DFT results

a free-standing (010) film of 6 cation layers cut from monoclinic (P21/c) Hf0.5Zr0.5O2, Hf and Zr in alternate planes, with 2 H2O taken up on each face per 27 Å² cell / r2SCAN on r2SCAN+rVV10 geometries (remark: not checked against measurements; sensitive to the arrangement of H) / absolute electrostatic potential energy difference between the vacuum regions on either side of the slab 0.02 eV
c-HfO₂ (111) slab in vacuum (Fm-3m, 5 cation layers), 4 H₂O adsorbed on each surface per 44 Å² cell / r2SCAN on r2SCAN+rVV10 geometries (remark: not checked against measurements; the film left that phase as it relaxed, and what it became depends on the search; some molecules are loosely bound and turn easily; sensitive to the arrangement of H) / absolute electrostatic potential energy difference between the vacuum regions on either side of the slab 0.06 eV
a free-standing (001) film of 6 cation layers cut from tetragonal (P42/nmc) ZrO2, indexed on a 3.6 × 3.6 × 5.2 Å cell, with 2 NH3 taken up on each face per 26 Å² cell / r2SCAN on r2SCAN+rVV10 geometries (remark: not checked against measurements; it may have no barrier to the lower form; sensitive to the arrangement of H; only metastable) / absolute electrostatic potential energy difference between the vacuum regions on either side of the slab 0.00 eV